First-principles data

According to ωB97M-V//ωB97X-D3(BJ), the gas-phase dissociation BMe2(OiPr)⁺ → BMe(OiPr)⁺ + CH3 (remark: not checked against measurements) has a dissociation energy at 0 K of 0.36 eV.